DFT results

- h-BN, complex formed by a vacant boron site and a hydrogen interstitial defect, at the experimental lattice parameters, charge state -2: r2SCAN meta-GGA (remark: such values missed their lab check) initial-state N 1s core-level binding energy shift relative to the pristine crystal for an atom 1.3 Å from the defect center -2.59 eV, initial-state N 1s core-level binding energy shift relative to the pristine crystal for an atom 1.5 Å from the defect center -4.20 eV, initial-state N 1s core-level binding energy shift relative to the pristine crystal for an atom 2.1 Å from the defect center -2.99 eV, initial-state N 1s core-level binding energy shift relative to the pristine crystal for an atom 2.7 Å from the defect center -1.88 eV, initial-state N 1s core-level binding energy shift relative to the pristine crystal for an atom 2.8 Å from the defect center -1.55 eV, initial-state N 1s core-level binding energy shift relative to the pristine crystal for an atom 3.0 Å from the defect center -2.25 eV